Computed values

HSE06-D3(BJ)//r²SCAN+rVV10 predicts that the reaction O-H* + Hf(OiPr)4 → O-Hf(OiPr)3* + iPrOH (Hf(OiPr)4 = tetraisopropoxohafnium) at a full inhibitor layer of bis(dimethylamino)dimethylsilane (bound by SiMe2(NMe2)2 + H* → SiC4H12N* + C2H7N; 1.7 per nm²), less one molecule per cell, on amorphous HfO2 with 6.7 OH per nm² (1.19 nm² cell) (remark: not checked against measurements; crowded by its periodic images; one patch of a glass that a learned potential made) has an activation barrier (from the adsorbed state) of 0.33 eV.